Simulation summary

Hf₂TaNbN₄ in P3m1; PBEsol; C33: 570.0 GPa; C44: 145.6 GPa; Poisson's ratio from the Hill-averaged bulk and shear moduli: 0.268; longitudinal acoustic velocity (polycrystalline average): 6.428 km s⁻¹; v_t (polycrystal): 3.620 km s⁻¹; Debye temperature from elastic constants: 540.8 K
MgLaSn₂ in P4/mmm; optPBE-vdW; C33: 94.56 GPa; C44: 30.89 GPa; Poisson's ratio from the Hill-averaged bulk and shear moduli: 0.268; longitudinal acoustic velocity (polycrystalline average): 3.783 km s⁻¹; v_t (polycrystal): 2.131 km s⁻¹; Debye temperature from elastic constants: 233.7 K
Zr₃Co₂In₃ in P6̄2m; PBEsol; C33: 177.5 GPa; C44: 74.08 GPa; Poisson's ratio from the Hill-averaged bulk and shear moduli: 0.288; longitudinal acoustic velocity (polycrystalline average): 5.053 km s⁻¹; v_t (polycrystal): 2.759 km s⁻¹; Debye temperature from elastic constants: 347.4 K
HfNbMo₃ in R3m; PBEsol; C33: 282.4 GPa; C44: 111.3 GPa; orientationally averaged unscreened plasma frequency: 6.010 eV; intraband plasma frequency ω_p (E ∥ ab): 6.176 eV; Drude plasma energy ħω_p along the c axis: 5.665 eV; orientation-averaged ρλ product: 8.400 10⁻¹⁶ Ω m²